formula	space group	case	method	remark	quadrupole coupling eQVzz/h of ¹⁷O [MHz]	net spin on the atom (in its Voronoi cell) [electrons]
alpha-Al2O3	R-3c	Ge on Al's site next to Y on Al's site, charge 0, spin 1/2, about C3 symmetry, nucleus: O with 4 Al at 1.83 to 1.99 Å, 4.19 Å from the atom with the most spin, mean of 3 alike	r2SCAN on HSE06 geometries	this charge is never the stable one	2.07	0.005
monoclinic HfO₂	-	Nb–Zr complex (Nb_Hf–Zr_Hf), charge -1, spin 1, about C1 symmetry, nucleus: O with 3 Hf at 2.13 to 2.21 Å and 1 Nb at 2.22 Å, 2.22 Å from the atom with the most spin	r2SCAN on HSE06 geometries	-	-0.70	0.063
HfZrO4	Pc	Si on Hf's site next to Si on Hf's site, polar orthorhombic phase, Hf and Zr in alternate (001) planes, charge -1, spin 1/2, about C1 symmetry, nucleus: O with 2 Zr at 2.09 to 2.31 Å and 2 Hf at 2.18 to 2.27 Å, 3.91 Å from the atom with the most spin	r2SCAN on HSE06 geometries	this charge is never the stable one	-1.19	0.021